compound & space group & case & method & remark & result \\
\hline
Cs2CaH4 & I4/mmm & - & r²SCAN & - & Fröhlich α (electrons) 2.47; electron-polaron binding energy E$_b$ 222 meV; Fröhlich coupling constant α for holes 3.44; E$_{bind}$ of the hole polaron 314 meV; mean energy of the longitudinal polar phonons 88 meV \\
monoclinic B$_4$C & No. 8 & - & r²SCAN & signs depend on the cell's orientation & purely electronic Pockels coefficient r11 0.14 pm/V; purely electronic Pockels coefficient r42 0.02 pm/V; purely electronic Pockels coefficient r23 0.02 pm/V; purely electronic Pockels coefficient r13 0.02 pm/V; purely electronic Pockels coefficient r33 0.23 pm/V; purely electronic Pockels coefficient r62 -0.02 pm/V \\
orthorhombic-I ZrO$_2$ & - & - & r²SCAN & - & average vibrational frequency of the zirconium atoms 227 cm⁻¹; average vibrational frequency of the oxygen atoms 448 cm⁻¹ \\
Sr4TeS3 & R-3m & at 300 K & r2SCAN+rVV10 & - & third-order anharmonic force in classically sampled thermal configurations as a percent of the harmonic force 18; four-phonon share of heat-carrying phonon scattering in per cent 8; percentage of lattice thermal conductivity from wave-like tunnelling 2 \\
YRhGe2 & Immm & - & r2SCAN+SOC & The undoped crystal's own electrons and holes change the coefficient by 10 μV/K or more up to 10²¹ per cm³ at 300 K, up to 10²¹ at 600 K and up to 10²¹ at 900 K, and the second set's often at heavier doping and lower temperature too. Those values, of which some even have their sign reversed, hang on the overlap, and on giving electrons and holes the same relaxation time & undoped electrical conductivity over relaxation time at room temperature 210 ×10¹⁸ per Ω m s; undoped electrical conductivity over relaxation time at 600 K 210 ×10¹⁸ per Ω m s; undoped electrical conductivity over relaxation time at 900 K 210 ×10¹⁸ per Ω m s \\
tetragonal Mg$_5$Te$_4$S & No. 119 & - & r²SCAN & signs depend on the cell's orientation & NLO coefficient d31 -7.46 pm/V \\
cubic Ca$_3$In$_2$Si$_3$O$_{12}$ & No. 230 & 600 K & r²SCAN & - & phononic part of the thermal conductivity 2.8 W/(m·K); isotope-pure lattice thermal conductivity (LTC) 3.0 W/(m·K); lattice thermal conductivity κ$_L$ for 100 nm grains 2.5 W/(m·K); phononic thermal diffusivity 0.89 mm²/s; isochoric heat capacity per unit volume 3.17 MJ/(m³ K); heat-capacity-weighted anharmonic linewidth (% of frequency) 2.8 \\
trigonal SrPtTeO$_6$ & No. 149 & - & r²SCAN & - & mean energy of the longitudinal polar phonons 48 meV \\